Simulation summary

Compound & Symmetry & System & Theory & Remark & Result \\
\hline
Pd$_{5}$Ag$_{2}$Bi & C2/m, no. 12 & neutral vacant silver site (Va$_{\mathrm{Ag}}$), relative to the pure elements, supercell of 32 atoms & PET-OMat-S (machine-learned potential) & - & defect formation enthalpy ΔH$_{f}$ 1.37 eV \\
TiAlN2 & I-42d & - & OFR2 & - & electronic DOS in a window of about ±0.4 eV centered on the Fermi energy 0.519 states/eV per atom \\
Cu$_{3}$AsSe$_{4}$ & P-43m, no. 215 & bromine-on-selenium substitution (Br$_{\mathrm{Se}}$), substitution level 1/16 & r²SCAN & - & electronic DOS in a window of about ±0.4 eV centered on the Fermi energy 0.440 states/eV per atom \\
Si4CGe3 & I-42m & N substituting for C, 1 in 8 & r²SCAN+D3(BJ) & - & computed largest energy gap near the Fermi level 0.361 eV; computed E$_{LUMO}$ − E$_{HOMO}$ 0.000 eV \\
Ti8CO4 & P-4m2 & - & GFN1-xTB (tight binding) & - & electronic DOS in a window of about ±0.4 eV centered on the Fermi energy 2.155 states/eV per atom \\
MgY$_{2}$Au & - & (110) thin film, around 8 angstroms thick, outermost gold swapped out for copper & v2-sregTM & doubtful & electronic DOS in a window of about ±0.2 eV centered on the Fermi energy 1.043 states/eV per atom \\
Cs$_{2}$AlF$_{5}$ (cesium pentafluoroaluminate) & P4/mmm, no. 123 & silicon-on-aluminum substitution (Si$_{\mathrm{Al}}$), substitution level 1/4 & MACE-MPA-0 (machine-learned potential) & - & energy of substitution 2.11 eV \\
Fr$_{4}$OCl$_{2}$ & I4/mmm, no. 139 & (1 0 0) surface plane, film 8.7 angstroms in thickness & N12 & - & ionisation energy 1.71 eV \\
NaYTl$_{2}$Cl$_{6}$ & R-3, no. 148 & (11-20) surface plane, film 15.0 angstroms in thickness & HSE06 & - & computed energy band gap 4.74 eV \\
WTiO$_{4}$ & - & (110) thin film, ~7 Å thick ({100} of the parent tetragonal lattice) & optPBE-vdW & - & electronic DOS in a window of about ±0.2 eV centered on the Fermi energy 0.338 states/eV per atom \\
Nb2Sn3S7Se3 & Cm & sheet, 2 layers & HSE06+D3(BJ) & doubtful: this k-mesh is coarse for a metal & ionisation energy 5.78 eV \\
MgHf$_{12}$Al$_{3}$ & P4/mmm, no. 123 & neutral interstitial hafnium (Hf$_{\mathrm{i}}$), cell size N$_{atoms}$ = 32 & r²SCAN+SOC & - & electronic DOS in a window of about ±0.4 eV centered on the Fermi energy 0.848 states/eV per atom \\